DFT results

Within r²SCAN+rVV10, Bi4Pb3Pd3 [No. 87] is found to have a density of 11.46 g/cc, a decomposition energy (negative if stable) of 14 meV atom⁻¹, an atomization energy per atom of 3.47 eV atom⁻¹ and a DOS(EF) of 0.43 per eV per atom. Within r²SCAN+rVV10, Na2LiSb [P63/mmc] is found to have a density of 2.85 g/cc, a decomposition energy (negative if stable) of 0 meV atom⁻¹ and an atomization energy per atom of 2.30 eV atom⁻¹. Within r²SCAN+rVV10, Ta2Co2GaSb [P-4m2] is found to have a density of 11.50 g/cc, a decomposition energy (negative if stable) of 23 meV atom⁻¹ and an atomization energy per atom of 5.74 eV atom⁻¹. Within DFT (r2SCAN), MgB3N [No. 71] is found to have a density of 2.64 g/cc, a decomposition energy (negative if stable) of 240 meV atom⁻¹ and an atomization energy per atom of 5.44 eV atom⁻¹. La3Be2B4 [P-3m1] was studied in r²SCAN+rVV10, where its density equals 5.74 g/cc, its decomposition energy (negative if stable) equals 341 meV atom⁻¹, its atomization energy per atom equals 5.12 eV atom⁻¹ and its DOS(EF) equals 0.66 per eV per atom. TiLi3NaTeSe3 [No. 62] (nonmagnetic calculation) was studied in r²SCAN+rVV10, where its density equals 3.38 g/cc and its atomization energy per atom equals 3.65 eV atom⁻¹. Within DFT (r2SCAN), Sr3Si2O7 [No. 14] is found to have a density of 3.90 g/cc, a decomposition energy (negative if stable) of 7 meV atom⁻¹ and an atomization energy per atom of 6.16 eV atom⁻¹. AgLiF4 [No. 36] was studied in r²SCAN+rVV10, where its density equals 4.38 g/cc and its atomization energy per atom equals 3.25 eV atom⁻¹.